| crystal | symmetry | case | functional | Cu-S distance (in the most stable configuration found) [Å] |
|---|---|---|---|---|
| cubic Mo | Im3̄m | Cu-S complex formed by replacing two Mo atoms with one Cu and one S, supercell size: 108 sites | DFT (r2SCAN) | 3.06 |